| crystal | symmetry | case | functional | remark | result |
|---|---|---|---|---|---|
| 3C-carborundum | F-43m | Al-for-Si substitution complexed with a B-for-C substitution, 3C polytype, charge -1, spin 1/2, about C3v symmetry, nucleus: Si with 3 C at 1.89 to 1.91 Å and 1 B at 1.91 Å, 1.91 Å from the atom with the most spin, mean of 3 alike | DD-PBE0 on HSE06 geometries | - | spin-up minus spin-down electron count in the atom's Voronoi cell 0.017 electrons |
| amorphous In-Ga-Zn oxide (In:Ga:Zn = 1:2:1) | - | O atom (bonded to 1 In, 2 Ga and 1 Zn; 3.62 Å from the defect) at interstitial H (charge -1; as a hydroxyl; nearest metals Ga at 2.5 Å, Ga at 2.5 Å, Ga at 2.8 Å, In at 2.8 Å and In at 3.0 Å) | DFT (r2SCAN) | such values missed their lab check; a learned potential made the glass; it may ionize in a larger cell; metals trap two of the electrons, and in HSE06 such forms are almost never as stable as charge +1; includes a lasting rearrangement of the glass | ¹⁷O QCC (C_Q) 1.46 MHz; quadrupolar asymmetry 0.13 |
| the reaction 5 Mo((CH3)3CN)2(N(CH3)2)2(g) + 3 SiHCl3(g) → Mo5Si3(s) + 15/2 CH3C(CH2)CH3(g) + 10 CH3NCH2(g) + 10 HCN(g) + 12 H2(g) + 9 HCl(g) | - | - | optB88-vdW//rev-vdW-DF2 | this method missed its lab check, putting depositions too far uphill | reaction energy (electronic) 39.84 eV; thermodynamic driving force as ΔG of reaction at 200 °C, each gas at 1 bar 6.30 eV; thermodynamic driving force as ΔG of reaction at 300 °C, each gas at 1 bar 0.39 eV; thermodynamic driving force as ΔG of reaction at 400 °C, each gas at 1 bar -5.54 eV |
| Ag segregated at the Σ3 (112)[1-10] symmetric tilt grain boundary in fcc Rh | - | replacing Rh at the most open boundary site, coverage of one solute atom per 0.71 nm² | DFT (r2SCAN) | this method missed its lab check | solute segregation energy, referenced to a substitutional site in bulk Rh (negative values favour segregation) -0.38 eV |
| the gas-phase ligand exchange HfF4 + SnCl4 → HfClF3 + SnCl3F | - | - | ωB97X-D3(BJ) | - | ΔSr(T = 298 K, P = 1 bar) 24.7 J/(mol K); zero-point vibrational energy contribution to the heat of reaction 0.1 kJ mol⁻¹ |
| parallel bilayer of CdI2-type PbCl2 sliding from AbC AbC to AbC BcA stacking | - | anion positions in capital letters, lowest atomic plane first | optB86b-vdW | not checked against measurements; this method probably binds layers somewhat too strongly | interlayer binding energy (in AbC BcA stacking) 14.39 meV/Å²; sliding barrier out of AbC BcA stacking 33.33 meV per unit cell; sliding barrier per area (out of AbC BcA stacking) 2.095 meV/Å²; sliding energy barrier from AbC AbC stacking 19.95 meV per unit cell |
| bare monoclinic ZrO2 (-111) slab | - | gain peak (mostly the antisymmetric deformation of CH3 bonded to N; the lower in wavenumber of 2 such) in the infrared difference spectrum (after less before, reacting groups only, field normal to the surface, 20 cm-1 line width) of the step SiMe3(NMe2) → SiMe3* + NMe2*, A_cell = 1.3 nm² | r2SCAN+rVV10 | not checked against measurements; the product may have lower forms | IR intensity gain per cell, expressed as a single line of equal peak height 1.5 km/mol |
| reaction CH3NH2* → CH3* + NH2* on Mo/Si-terminated tetragonal MoSi2(110) | - | - | RPBE//rev-vdW-DF2 | - | intrinsic activation energy of the surface step, from the adsorbed reactant 2.40 eV; energy of the activated complex relative to the reactant in the gas phase 1.71 eV |
| germanium | - | substitutional Be dopant, at the measured lattice, charge -2, Td symmetry, atom: the defect's Be, with 4 Ge as neighbours | DFT (r2SCAN) | - | Einstein wavenumber ν̃_E in the stiffest direction with the remaining atoms held fixed 513 1/cm; Einstein wavenumber along the intermediate principal axis (all other atoms fixed) 512 1/cm; Einstein wavenumber along the softest principal axis (all other atoms fixed) 512 1/cm |
| reaction Co(iPr-amd)2* → Co(CH3CH(CH2)NC(CH3)NCH(CH3)CH3)(iPr-amd)* + H* on Co/Si-terminated CoSi(100) precovered with 2.6 CH3 per nm² | - | 1.56 nm² cell, iPr-amd: N,N'-diisopropylacetamidinate | optB88-vdW//rev-vdW-DF2 | the same calculation in rev-vdW-DF2 missed its lab check on clean surfaces' barriers; a bond is so stretched that an adsorbate may be little more than its pieces | intrinsic activation energy of the surface step, from the adsorbed reactant 1.25 eV |
| O vacancy near the interface of monoclinic HfO2(001) on amorphous SiO2 | - | at a depth of 1.5 Å in monoclinic HfO2 from interface 1 | DFT (r2SCAN) | one site in one model; one charge is only metastable; the defect moves or rebonds away from this site; its rebonding leaves an atom further out short of a bond; the same calculation in HSE06 missed its lab check | trap energy above the monoclinic HfO2 valence band, 0/-1 transition 4.86 eV; trap energy above the monoclinic HfO2 valence band, 0/-2 transition 4.68 eV |
| indium gallium oxide (amorphous, 2 In per 1 Ga) | - | H atom (neighbours Ga at 1.57 Å (which has 3 O), In at 2.28 Å (5 O); nearest O at 2.60 and 2.72 Å) at an O vacancy holding one H (charge -1; as H on metal; the missing O was bonded to 2 In and 2 Ga; nearest metals In at 1.9 Å, Ga at 1.9 Å, Ga at 2.1 Å, In at 2.6 Å and Ga at 3.5 Å) | LAK on r2SCAN geometries | such values missed their lab check, which had only other elements; a learned potential made the glass; metals trap two of the electrons, and in HSE06 such forms are almost never as stable as charge +1 | C_Q(²H) 0.083 MHz; quadrupolar asymmetry 0.12 |
| (101) surface of α-cristobalite SiO2 with a single-silanol density of 4.9 nm⁻² | - | C atom (in C3H7O2V; bonded to 3 H and C; one of 2 alike) of the adsorbed product of the step O-VO(OiPr)2* + H → O-VO(OiPr)* + iPrOH (earlier: VO(OiPr)3 binds at O-H and loses OiPr as iPrOH), surface coverage 0.61 nm⁻² | PBEsol ΔSCF on r2SCAN+rVV10 geometries | its lab check passed, but had no case like this; the product may have lower forms | C 1s core ionization energy (relative to the vacuum level of the surface with no adsorbate, calibrated using one experimental peak) 289.95 eV |
| rearranged form of amorphous Al2O3 with OH, then modified (added HCl: 7.2 per nm²) | - | recoil ejection of HCl from the surface, kick along the outward normal to the group HCl as a whole, which has no covalent bonds to the surface and whose Cl is outermost, 1.11 nm² cell at 0 K, one trajectory after a recoil of 0.3336 eV | r2SCAN molecular dynamics | may be off, as the trajectory didn't conserve energy well; a learned potential made the glass | HCl center-of-mass kinetic energy along the surface normal at 40.3 fs 0.28 eV; HCl center-of-mass kinetic energy along the surface normal at 83.8 fs 0.21 eV; HCl center-of-mass kinetic energy along the surface normal at 134.8 fs 0.16 eV; HCl center-of-mass kinetic energy along the surface normal at 191.8 fs 0.13 eV; HCl center-of-mass kinetic energy along the surface normal at 254.8 fs 0.11 eV |
| IGZO | R3m | Ag-for-Zn substitution, modeled as ordered, charge state q = +1 | DFT-PBEsol | its small supercell probably lowers the symmetry | smallest eigenvalue of the on-site force-constant matrix of Ag 10.7 eV/Å²; intermediate principal on-site spring constant k_mid of silver 10.8 eV/Å²; on-site force constant of Ag along the stiffest direction 27.3 eV/Å² |
| SiF on Si-terminated tetragonal WSi2(112) with 12.9 preadsorbed O atoms per nm² | - | lateral cell area: 1.24 nm² | rev-vdW-DF2 | the surface itself rearranges; the layer rearranges into a higher form than its reference, and a lower one may exist; may include a further rebuilding of the surface | shortest silicon-silicon bond from adsorbate to surface 2.35 Å; F–Si bond length in the adsorbate 1.63 Å |
| gaseous SiCpMe3 | - | name: (cyclopentadienyl)trimethylsilane | G0W0@ωB97X-D3(BJ)//ωB97X-D3(BJ) | not checked against measurements | negative of the energy of occupied level 15 relative to vacuum, counted from the highest, degenerate levels grouped 21.9 eV; negative of the energy of occupied level 16 relative to vacuum, counted from the highest, degenerate levels grouped 22.0 eV; negative of the energy of occupied level 17 relative to vacuum, counted from the highest, degenerate levels grouped 22.3 eV; negative of the energy of occupied level 18 relative to vacuum, counted from the highest, degenerate levels grouped 23.0 eV; negative of the energy of occupied level 19 relative to vacuum, counted from the highest, degenerate levels grouped 26.3 eV |
| niobium(III) nitride | P-6m2 | Cl_i migration, Cl on the N site with that atom kicked out in the ground state, along the fastest diffusion direction, [001], at 1 bar Cl2, assuming a dilute solution and no compound formation | r2SCAN + harmonic transition-state theory | not checked against measurements; the small cell strains the interstitial, raising its energy; the small cell strains the saddle, raising its energy; a lower path may have been missed; reaching this path from the most stable site may cost more | base-10 logarithm of the permeability in atoms per meter per second at 100 °C -141.0; base-10 logarithm of the permeability in atoms per meter per second at 400 °C -70.3; base-10 logarithm of the permeability in atoms per meter per second at 800 °C -37.5 |
| ZnSe (F-43m) with Na on 1.56% of the Zn sites (3.4×10²⁰ cm⁻³) | - | periodic array of neutral dopants, at the undoped r2SCAN lattice, no spin-orbit coupling | TASK on r2SCAN geometries | the same calculation in HSE06 missed its lab check | theoretical host band gap change from the same number of free holes alone (jellium countercharge, no dopant atoms) 0.012 eV; absorption-edge upshift ΔE (undoped host + jellium, same hole concentration p) 0.184 eV; m*h,opt of the undoped host at matched carrier density with jellium compensation 0.682 m₀; unscreened plasma frequency ħω_p (undoped host, same hole density, compensating jellium) 0.833 eV |
| Si(111), with one OH on each top Si atom | - | etch step (*Si)3Si(OH) + HCl(g) → (*Si)3SiCl + H2O(g) (HCl replacing OH), 1.15 nm² cell | HSE06-D3(BJ)//r2SCAN+rVV10 with a ωB97M-V cluster correction | r2SCAN+rVV10 missed its lab check on barriers; a higher saddle may lie on the way; the saddle covers only a later part of the step | E_act (adsorbed reactants → TS) 0.55 eV |
| iridium | Fm-3m | random distribution of Ar on the Ir sublattice, defect-to-lattice-site ratio 5.8:100, frozen ions, orientationally averaged | PBEsol + Kubo-Greenwood | - | residual electrical resistivity 29.3 μΩ cm; residual resistivity per unit defect concentration 5.1 μΩ cm per % of sites |
| P on Si's site with added H near the interface of nitrided SiO2 on 4H-SiC(11-20) | - | depth 2.2 Å in 4H-SiC, interface 1 | hybrid DFT (HSE06) | one site in one model; shallow levels aren't counted; its depth differs with its charge | stable charge state in the p-type limit (EF at the top of the 4H-SiC valence band) 2 e; equilibrium charge state at EF = EC in 4H-SiC 0.00 e |
| InGaZnO4:W (R3m) at a doping concentration of 4.9×10²⁰ cm⁻³ (4% of Zn replaced) | - | layered crystal, Ga and Zn never sharing a layer, neutral dopant supercell, cell not relaxed after doping (undoped r2SCAN lattice), 3m site, no spin-orbit | TASK on r2SCAN geometries | not checked against measurements | lowest min.-spin W d-level centroid in the CB, E − E_VBM 4.92 eV; Ed,min − EV for the lowest minority-spin W d level in the conduction band 4.73 eV; top of the lowest spin-minority W d-derived band in the CB, measured from the VBM 5.04 eV; electron filling of the lowest spin-minority W d-derived level in the conduction band 0.0 %; share on W of the lowest minority-spin W d level in the conduction band 60 % |
| indium gallium oxide (amorphous, 1 In per 5 Ga) | - | Ga atom (bonded to 5 O at 1.84 to 2.08 Å), no defects, quench #7 | HSE06 on r2SCAN geometries | such values missed their lab check; a learned potential made the glass; the sign means little, as η is near 1 | ⁷¹Ga quadrupolar coupling constant C_Q -22.4 MHz |
| CH3CH2OH* → CH3CHOH* + H* on Cp-precovered Mo(110) (2.3 Cp/nm²) | - | lateral cell area: 1.75 nm² | harmonic transition-state theory on RPBE//rev-vdW-DF2 | any barrier to entering the layer is left out | log10(sr) at 300 °C, with sr the reactive sticking coefficient without blocking by the layer -15.8 |
| gas-phase reaction GeCl3OCH3 + CH3OH → GeCl2(OCH3)2 + HCl | - | - | ωB97M-V//ωB97X-D3(BJ) | this method missed its lab check on activation energies | activation enthalpy at 298 K relative to the separated reactants on the singlet surface 55.9 kJ mol⁻¹ |
| Si(001)–HfSiO4 interface | - | Si atom (bonded to 1 O at 1.67 Å and 2 Si at 2.32 Å; 0.0 Å from the defect's centre; 0.7 Å into the Si from the interface) at a Si dangling bond (backed by two Si and one O) (charge 0; spin moment 1 μB; 0.7 Å into the Si from the interface) in a stack | hybrid DFT (HSE06) | one small model of the interface | IAO-derived net atomic charge q(Si) in the ground state 0.49 e |
| amorphous InGaZnO_x (In/Ga/Zn molar ratio 3/1/1) | - | In atom (bonded to 5 O; 2.83 Å from the defect) at interstitial H (charge +1; as a hydroxyl; nearest metals In at 2.6 Å, In at 2.6 Å, In at 2.6 Å, Ga at 2.7 Å and In at 2.8 Å) | HSE06 on r2SCAN geometries | such values missed their lab check, which had only other elements; a learned potential made the glass; includes a lasting rearrangement of the glass | ¹¹⁵In quadrupolar coupling constant C_Q -267 MHz |
| clean amorphous HfO2 surface | - | surface Hf atom (bonded to 5 O, and to Cl of the adsorbate; 1.7 Å below the adsorbate-free surface's top heavy atom) beside reacted HfCl4 (split into Cl3Hf (on Hf and O) and Cl (on Hf)), surface coverage 0.84 nm⁻² | r2SCAN ΔSCF on r2SCAN+rVV10 geometries | its lab check passed, but had no case like this; one small patch, and a learned potential made the glass; other products may be lower; less sure for a transition metal in a compound | ΔBE(Hf 4f7/2) vs. the substrate peak 0.28 eV; initial-state contribution to the Hf 4f7/2 core-level shift relative to the substrate peak 0.29 eV; final-state component of the Hf 4f7/2 CLS (referenced to the substrate line) -0.01 eV |
| reaction dmap* + H2O2* → Hdmap* + OOH* on Ni(111) | - | Hdmap: 1-dimethylamino-2-propanol, dmap: 1-dimethylamino-2-propoxide | harmonic transition-state theory on rev-vdW-DF2 | this method missed its lab check on barriers; close to its periodic image, so may depend on the cell's size; no saddle was found on the path; a reactant or product has no intact minimum; further bonds break past the saddle | base-10 logarithm of the per-site forward rate constant in s⁻¹ at 200 °C and unit coverages 10.2; base-10 logarithm of the per-site forward rate constant in s⁻¹ at 300 °C and unit coverages 10.7; base-10 logarithm of the per-site forward rate constant in s⁻¹ at 400 °C and unit coverages 11.0 |
| diffusion of the interstitial Al along the (11-21) twin boundary in WC-type TaN | - | - | DFT (r2SCAN) | not checked against measurements; some host atoms leave their sites in the lowest form | energy barrier to migration along [11-2-6] 3.79 eV |
| Hf0.5Zr0.5O2 (polar orthorhombic, No. 29) doped with Y and Ta on 6.25% and 6.25% of the cation sites respectively | - | (001) film, +2% biaxial strain, Hf14Zr14Y2Ta2O64 SQS cell, homogeneous polarization switching with polar and spacer layers interchanged | r2SCAN+rVV10 | not checked against measurements; the path passes a structure below both polar states | switching barrier Eb 12.3 meV per formula unit |